First-principles data

Compound	Space group	Functional	Result
ordered Mg₀.₂Zn₀.₈Te	I4̄m2, no. 119	the study of doping limits (r2SCAN+rVV10, against HSE06's band edges)	n-type doping limit below the CBM 0.46 eV; p-type doping limit above the VBM -0.29 eV
Pb5Hf3Ti2O15	Cm	the study of doping limits (r2SCAN, against HSE06's band edges)	n-type doping limit below the CBM 1.22 eV
alpha-Ga4GeO8	C2/m	the study of doping limits (r2SCAN, against HSE06's band edges)	n-type doping limit below the CBM 0.37 eV; p-type doping limit above the VBM 2.17 eV
SnCdCu₂TeSe₃	Cm, no. 8	the study of doping limits (r2SCAN+rVV10, against HSE06's band edges)	n-type doping limit below the CBM 0.099 eV; p-type doping limit above the VBM 0.01 eV
Mg2TeSe	I-42d	the study of doping limits (r2SCAN+rVV10, against HSE06's band edges)	n-type doping limit below the CBM -0.39 eV; p-type doping limit above the VBM 0.38 eV; larger of the n-type and p-type doping limits 0.38 eV
Ti₂Tm₂O₇	Fd3̄m, no. 227	the study of doping limits (r2SCAN, against HSE06's band edges)	n-type doping limit below the CBM 0.80 eV; p-type doping limit above the VBM 1.56 eV
Si₃As₄	P4̄3m, no. 215	the study of doping limits (r2SCAN+rVV10, against HSE06's band edges)	n-type doping limit below the CBM -0.871 eV; p-type doping limit above the VBM -0.13 eV
In₂CuSe₃Br	Cm, no. 8	the study of doping limits (r2SCAN, against HSE06's band edges)	n-type doping limit below the CBM 0.17 eV; p-type doping limit above the VBM -0.07 eV
Bi₂S₃	R3̄m, no. 166	the study of doping limits (r2SCAN+rVV10, against HSE06's band edges)	n-type doping limit below the CBM -0.248 eV; p-type doping limit above the VBM 0.39 eV
chalcopyrite ZnSiAs2	I-42d	the study of doping limits (r2SCAN+rVV10, against HSE06's band edges)	n-type doping limit below the CBM 0.386 eV; p-type doping limit above the VBM -0.40 eV
ZnCuAgSiTe₄	I4̄, no. 82	the study of doping limits (r2SCAN+rVV10, against HSE06's band edges)	n-type doping limit below the CBM 0.76 eV; p-type doping limit above the VBM -0.07 eV
TmTaO4	P2/c	the study of doping limits (r2SCAN, against HSE06's band edges)	n-type doping limit below the CBM 0.49 eV; p-type doping limit above the VBM 1.16 eV
MgY₂Te₄	Fd3̄m, no. 227	the study of doping limits (r2SCAN+rVV10, against HSE06's band edges)	n-type doping limit below the CBM -0.75 eV; p-type doping limit above the VBM 0.01 eV; larger of the n-type and p-type doping limits 0.01 eV
CdSiAsP	I2₁2₁2₁, no. 24	the study of doping limits (r2SCAN, against HSE06's band edges)	n-type doping limit below the CBM 0.11 eV; p-type doping limit above the VBM -0.14 eV
AlCd₂AgSe₄	I4̄2m, no. 121	the study of doping limits (r2SCAN, against HSE06's band edges)	n-type doping limit below the CBM 0.22 eV; p-type doping limit above the VBM 0.55 eV
GaSr₂GeP	P2₁/m, no. 11	the study of doping limits (r2SCAN, against HSE06's band edges)	n-type doping limit below the CBM -0.66 eV; p-type doping limit above the VBM -0.23 eV; min(n-type doping limit below CBM, p-type doping limit above VBM) -0.66 eV
Bi₂PbS₄	Pnma, no. 62	the study of doping limits (r2SCAN+rVV10, against HSE06's band edges)	n-type doping limit below the CBM 0.25 eV; p-type doping limit above the VBM 0.60 eV
CdZn3S4	P-43m	the study of doping limits (r2SCAN+rVV10, against HSE06's band edges)	n-type doping limit below the CBM 0.02 eV; p-type doping limit above the VBM -0.21 eV
PmS₂	P2₁/c, no. 14	the study of doping limits (r2SCAN, against HSE06's band edges)	n-type doping limit below the CBM -0.11 eV; p-type doping limit above the VBM -0.31 eV
HgCdTe2	R3m	the study of doping limits (r2SCAN, against HSE06's band edges)	n-type doping limit below the CBM -0.60 eV; p-type doping limit above the VBM -0.22 eV
GaZnCuSe₃	Cm, no. 8	the study of doping limits (r2SCAN, against HSE06's band edges)	n-type doping limit below the CBM 0.32 eV; p-type doping limit above the VBM -0.07 eV; min(n-type doping limit below CBM, p-type doping limit above VBM) -0.07 eV
stannite-type CdCu₂SiTe₄	-	the study of doping limits (r2SCAN+rVV10, against HSE06's band edges)	n-type doping limit below the CBM 0.77 eV; p-type doping limit above the VBM -0.08 eV
CdGa4P4S	R3m	the study of doping limits (r2SCAN, against HSE06's band edges)	n-type doping limit below the CBM 0.43 eV; p-type doping limit above the VBM 0.14 eV; larger of the n-type and p-type doping limits 0.43 eV
BeCu₂GeTe₄	I4̄, no. 82	the study of doping limits (r2SCAN+rVV10, against HSE06's band edges)	n-type doping limit below the CBM 0.23 eV; p-type doping limit above the VBM -0.18 eV; min(n-type doping limit below CBM, p-type doping limit above VBM) -0.18 eV
hexagonal CdSe	-	the study of doping limits (r2SCAN+rVV10, against HSE06's band edges)	n-type doping limit below the CBM -0.86 eV; p-type doping limit above the VBM -0.22 eV
Ba3Sn2O7	I4/mmm	the study of doping limits (r2SCAN+rVV10, against HSE06's band edges)	n-type doping limit below the CBM -0.72 eV; p-type doping limit above the VBM 0.81 eV
rock-salt PbSe	-	the study of doping limits (r2SCAN, against HSE06's band edges)	n-type doping limit below the CBM -0.25 eV; p-type doping limit above the VBM -0.57 eV
Ga₄C₃	R3̄m, no. 166	the study of doping limits (r2SCAN, against HSE06's band edges)	n-type doping limit below the CBM 0.40 eV; p-type doping limit above the VBM 0.08 eV
InSb₃Se₆	P2₁/m, no. 11	the study of doping limits (r2SCAN+rVV10, against HSE06's band edges)	n-type doping limit below the CBM 0.24 eV; p-type doping limit above the VBM -0.55 eV
CuBa₂O₂Br	R3̄m, no. 166	the study of doping limits (r2SCAN, against HSE06's band edges)	n-type doping limit below the CBM 0.87 eV; p-type doping limit above the VBM 0.04 eV
Ba2LaAg5S6	C2/m	the study of doping limits (r2SCAN+rVV10, against HSE06's band edges)	n-type doping limit below the CBM 0.708 eV
Ba2InO3I	P4/nmm	the study of doping limits (r2SCAN+rVV10, against HSE06's band edges)	n-type doping limit below the CBM 0.38 eV; p-type doping limit above the VBM 0.89 eV